Calculated properties

compound & symmetry & system & theory & result \\
\hline
Ca$_{3}$In$_{2}$O$_{6}$ & I4/mmm & - & r²SCAN & onset of strong absorption (10 per μm) 4.336 eV; reflectance at 589 nm 12.01 %; refractive index at 589 nm 2.061; extinction coefficient at 589 nm 0.000; refractive index at 193 nm 2.390; extinction coefficient at 193 nm 0.900 \\
K$_{2}$CuAuI$_{6}$ & I4/mmm & - & r²SCAN & onset of strong absorption (10 per μm) 0.853 eV; refractive index at 193 nm 2.225; extinction coefficient at 193 nm 1.001 \\
C$_{6}$H$_{12}$N$_{2}$O$_{4}$ & P$\bar{1}$ & - & rVV10 & onset of strong absorption (10 per μm) 3.441 eV; reflectance at 589 nm 8.632 %; refractive index at 589 nm 1.832; extinction coefficient at 589 nm 0.000; refractive index at 193 nm 2.065; extinction coefficient at 193 nm 0.367 \\
K2NiF4-type Ca2GeO4 & I4/mmm & -0.75% biaxial strain in the (100) plane & PBEsol & onset of strong absorption (10 per μm) 4.845 eV; reflectance at 589 nm 12.20 %; refractive index at 589 nm 2.073; extinction coefficient at 589 nm 0.000; refractive index at 193 nm 2.514; extinction coefficient at 193 nm 0.977 \\